crystal & case & method & remark & result \\
\hline
P substituting for Mo at the (114)[1-10] symmetric tilt grain boundary in C11b MoSi2 & one solute atom per 0.81 nm² & DFT (r2SCAN) & not checked against measurements; the solute relaxes over 1 Å off that site & ΔE$_{seg}$ for the lowest-energy segregation site, bulk MoSi$_{2}$ substitutional reference (negative = attractive) -2.82 eV \\
S substituting for Si at the metastable form of the coincidence interface of tetragonal MoSi2(110) with O-terminated α-quartz SiO2(0001) & 1 solute per 1.59 nm², 9:7 surface unit cell match, twist angle 19°, SiO$_{2}$ strain 4.4% and 4% & RPBE & not checked against measurements; an idealized interface, with no sites tried inside the SiO2; the partner has distorted; the clean interface may be only metastable & ΔE$_{seg}$ for the lowest-energy segregation site, bulk MoSi$_{2}$ substitutional reference (negative = attractive) -2.47 eV \\
sulfur on Si sites in the tetragonal MoSi$_{2}$(110) / Ti-terminated TiN(111) coincidence interface & Si replaced by a solute atom 0.5 Å from the interface, coverage one solute per 0.71 nm², 4 and 9 surface cells matched, relative rotation 0.1°, TiN strained 0.9% and 0.6% & DFT (r2SCAN) & not checked against measurements; an idealized interface, with no sites tried inside the TiN & E$_{seg}$ relative to a substitutional site in bulk MoSi$_{2}$ (negative if bound) -0.97 eV \\
S substituting for Mo at the coincidence interface of tetragonal MoSi2(110) with Si-terminated 3C-SiC(111) & 1 solute per 0.71 nm², 4:9 surface unit cell match, twist angle 0.1°, SiC strain -2% and -2.3% & RPBE & not checked against measurements; an idealized interface, with no sites tried inside the SiC; the solute relaxes over 1 Å off that site & ΔE$_{seg}$ for the lowest-energy segregation site, bulk MoSi$_{2}$ substitutional reference (negative = attractive) -3.66 eV \\
Mo substituting for Si at the coincidence interface of tetragonal MoSi2(110) with Ru(0001) & interfacial area of 1.24 nm² per antisite, 7:19 surface-cell matching, rotated 4.2°, strains of 1.6% and 1.3% applied to Ru & DFT (r2SCAN) & not checked against measurements; an idealized interface, with no sites tried inside the Ru & ΔE$_{seg}$ for the lowest-energy segregation site, bulk MoSi$_{2}$ substitutional reference (negative = attractive) -2.79 eV \\
Cl substituting for Mo at the coincidence interface of tetragonal MoSi2(110) with N-terminated wurtzite AlN(000-1) & one solute atom per 0.71 nm², matched at 4:9 surface cells, rotated by 0.1°, AlN strained by -2.8% and -3.1% & DFT-PBEsol & not checked against measurements; an idealized interface, with no sites tried inside the AlN & ΔE$_{seg}$ for the lowest-energy segregation site, bulk MoSi$_{2}$ substitutional reference (negative = attractive) -3.90 eV \\
C substituting for Si at the coincidence interface of tetragonal MoSi2(110) with β-Si3N4(0001) & 1 solute per 0.53 nm², 3:1 surface unit cell match, twist angle 29.9°, Si$_{3}$N$_{4}$ strain 3.1% and 2.8% & DFT (r2SCAN) & not checked against measurements; an idealized interface, with no sites tried inside the Si3N4; the solute relaxes over 1 Å off that site & ΔE$_{seg}$ for the lowest-energy segregation site, bulk MoSi$_{2}$ substitutional reference (negative = attractive) -2.59 eV \\
S substituting for Mo at the coincidence interface of tetragonal MoSi2(110) with two sheets of graphene & interfacial area of 0.71 nm² per solute, 4:13 surface-cell matching, rotated 13.9°, strains of 2.1% and 1.8% applied to the graphene & RPBE+D4 & not checked against measurements; an idealized interface, with no sites tried inside the graphene; the solute relaxes over 1 Å off that site & ΔE$_{seg}$ for the lowest-energy segregation site, bulk MoSi$_{2}$ substitutional reference (negative = attractive) -4.06 eV \\
B-for-Si substitution at the CSL interface of tetragonal MoSi$_{2}$(110) and WC-type TaN(0001) (Ta-terminated) & on the most open Si position, 1 solute per 0.71 nm², 4:9 surface-cell ratio, 0.1° in-plane rotation, TaN under 2.8% and 2.5% strain & DFT (r2SCAN) & not checked against measurements; an idealized interface, with no sites tried inside the TaN; the solute relaxes over 1 Å off that site & E$_{seg}$ relative to a substitutional site in bulk MoSi$_{2}$ (negative if bound) -0.79 eV \\